WF6 adsorbed on Si-terminated tetragonal WSi2(112) precovered with 3.2 N(CH3)2 per nm², 1.24 nm² cell by rev-vdW-DF2 → smallest bond length between F of the adsorbate and Si of the surface 1.77 angstrom, maximum W-F bond length within the adsorbate 2.21 angstrom